PBEsol ΔSCF on r2SCAN+rVV10 geometries gives a C atom (bonded to 3 H and In; one of 3 alike) of intact adsorbed InMe3 on α-cristobalite SiO2(101) surface with 4.9 single silanol groups per nm² (coverage 0.61 per nm²) (remark: not checked against measurements) a core-level C 1s binding-energy shift (relative to C bonded to 3 H and In in gaseous InMe3) of -0.80 eV.

HSE06 on r2SCAN geometries gives an O atom (neighbours Ga at 1.79 Å (which has 4 O), Zn at 1.98 Å (3 O), In at 2.11 Å (6 O); 3.61 Å from the defect) at an O vacancy holding one H (charge -1; as H on metal; the missing O was bonded to 1 In, 1 Ga and 2 Zn; nearest metals Ga at 2.0 Å, In at 2.1 Å, Zn at 2.3 Å, Zn at 2.4 Å and In at 3.6 Å) in amorphous-phase InGaZnO4 (remark: such values missed their lab check; a learned potential made the glass; it may ionize in a larger cell; metals trap two of the electrons, and in HSE06 such forms are almost never as stable as charge +1) a quadrupole coupling C_Q of ¹⁷O of 4.74 MHz and a field-gradient asymmetry η of 0.82.

PBEsol predicts that the band of the wag of CH2 bonded to C and N (3 modes per cell) at the reacting site after the step Si-H* + Hf(NEtMe)4 → Si-Hf(NEtMe)3* + HNEtMe on Si(111), with one H on each top Si atom (1.2 nm² cell) (remark: not checked against measurements; the product may have lower forms; rough, from few k-points) has an infrared intensity (per cell, summed over both in-plane directions) of 69 km/mol.

r2SCAN+rVV10 predicts that a freestanding polar orthorhombic (Pmn2_1) HfO2 (110) slab with 5 cation layers (indexed on a 3.4 × 5.1 × 3.8 Å cell, at -3% biaxial strain, bare) (remark: this method missed its lab check) has a change from the bulk in the spacing between cation layers 1 and 2 (counted from the surface, mean of both faces) of -1.9 % and a change from the bulk in the spacing between cation layers 2 and 3 (counted from the surface, mean of both faces) of -0.3 %.

LDA on r2SCAN+rVV10 geometries predicts that the 180° domain wall on (31-40) in wurtzite CdS (an IDB* with a kink every 3½ cells, whose step moves those kinks) (remark: not checked against measurements) has a wall energy of 137.7 mJ/m² and a barrier for the whole wall to move one step of 53.6 mJ/m².

rev-vdW-DF2//r2SCAN+rVV10 predicts that the reaction Cl* + H* → HCl(g) (recombinative desorption; both atoms leave one Ge atom) with both atoms from the first of two neighbouring top atoms that aren't dimerised (GeH-Cl and GeH-H) on otherwise H-covered Ge(001)-2×1 at ε∥ = −3.0% (2.41 nm² cell) (remark: r2SCAN+rVV10 missed its lab check on barriers) has an activation barrier of 1.59 eV and a reverse barrier (from the adsorbed products) of 0.69 eV.

r2SCAN+rVV10//rev-vdW-DF2 predicts that cyclo[C(CH3)(O)CHCHCHCHCH] adsorbed on Mo(110) (remark: the same calculation in rev-vdW-DF2 missed its lab check) has a formation energy (against CH4(g), H2O(g) and H2(g)) of 4.94 eV.

r2SCAN+rVV10//rev-vdW-DF2 gives the reaction CH2NH2* → CHNH2* + H* on Ru(10-15) (remark: the same calculation in rev-vdW-DF2 missed its lab check) an activation barrier from the adsorbed reactant of 0.65 eV.

optB88-vdW//rev-vdW-DF2 predicts that NHN* dissociation to N2* + H* at the (111) surface of copper (remark: not checked against measurements) has a reaction energy (each species adsorbed separately) of -1.50 eV.

B3LYP-D4/C-PCM gives the first transition state in the aqueous cleavage of the Si-O bond of Si(OSiH3)F2-OSiH3 (a cluster model of SiO2) by HF (1 further explicit water, etchant at 1 mol/L, associative path; at this point: Si-F forms and H transfer) a Si-O distance (bond to the leaving group) of 1.624 Å, a magnitude of the imaginary frequency of 188 cm-1, a Si-F distance (forming bond) of 2.049 Å and an angle between the forming bond and the bond to the leaving group of 85 degrees.

rev-vdW-DF2 gives CH3OH adsorbed on Rh(111) precovered with 3.0 CH2CHCH2 per nm² (1.01 nm² cell) a net Bader charge on the adsorbate of -0.07 e, a work function change on adsorption of 0.16 eV and a highest harmonic wavenumber of the adsorbate of 3291 cm-1.

RPBE//rev-vdW-DF2 predicts that the reaction SiCl* + H* → HCl* + Si* on Mo/Si-terminated tetragonal MoSi2(110) (remark: only an estimate, as no saddle converged) has an activation barrier from the separately adsorbed reactants of 1.19 eV.

LAK on r2SCAN geometries predicts that an O atom (bonded to 1 In, 1 Ga and 1 Zn at 1.84 to 2.25 Å) in amorphous mixed oxide of indium, gallium and zinc in the atomic proportions 1:1:2 (defect-free, quenched sample 4) (remark: such values missed their lab check; a learned potential made the glass) has a quadrupole coupling C_Q of ¹⁷O of 3.38 MHz.

transition-state theory with Eckart tunneling on PBE0-D3(BJ)//ωB97X-D3(BJ) gives the gas-phase reaction HfCp2Cl2 + SiH(NH2)3 → HfHCpCl2 + Si(NH2)3(cyclo[CHCHCHCHCH]) (second reactant: a molecular model of a hydride on nitride; surface modeled: silicon nitride) (remark: not checked against measurements) a log10 of the rate constant in cm³ molecule⁻¹ s⁻¹ (100 °C, high-pressure limit) of -38.2, a log10 of the rate constant in cm³ molecule⁻¹ s⁻¹ (200 °C, high-pressure limit) of -33.5, a log10 of the rate constant in cm³ molecule⁻¹ s⁻¹ (300 °C, high-pressure limit) of -30.4 and a log10 of the rate constant in cm³ molecule⁻¹ s⁻¹ (400 °C, high-pressure limit) of -28.2.